Simulation summary

crystal, symmetry, functional, shear modulus [GPa], Young's modulus [GPa], Poisson ratio, density [g/cm³], hydrostatic bulk modulus [GPa], universal anisotropy index
tetragonal CaZnGe2N4, No. 82, r2SCAN, 59.6, 157, 0.32, 5.12, 131, 3.8
monoclinic CdGa2Te2Se2, No. 5, r2SCAN+rVV10, 19.7, 50.3, 0.28, 5.48, 37.2, 1.1